Simulation summary

## NbTaW2 (F-43m)
PET-OMAD-S (machine-learned potential) results
heat of formation: -0.05 eV per atom

## CaSSn2SrTe3 (Pm)
vdW-DF2 results
heat of formation: -1.12 eV per atom

## AuCuLa2 (Pm)
SG4 results
heat of formation: -0.43 eV per atom

## CrVO4-type indium phosphate (Cmcm)
SCAN results
remark: doubtful: it includes the strain energy of another functional's geometry
heat of formation: -2.31 eV per atom

## In2Ga3N4Sb (R3m)
BEEF-vdW results
heat of formation: 0.04 eV per atom

## GaPdSc (Cmcm)
HSE06 hybrid DFT results
remark: doubtful: it includes the strain energy of another functional's geometry
heat of formation: -0.94 eV per atom

## Hf2AlC (R-3m)
DFT (PBEsol) results
heat of formation: -0.70 eV per atom

## AsCu2LiS4 (I-42m)
r2SCAN meta-GGA results
heat of formation: -0.53 eV per atom

## WGa2 (Cmcm)
LAK results
remark: doubtful: it includes the strain energy of another functional's geometry
heat of formation: 0.10 eV per atom

## AgCuS4TiZn (I-4)
r2SCAN meta-GGA results
heat of formation: -0.87 eV per atom

## Mo2PbSn3 (Fmm2)
HSE06 hybrid DFT results
heat of formation: 0.12 eV per atom

## BaCaTe2 (P4/mmm)
DFT (PBEsol) results
heat of formation: -1.64 eV per atom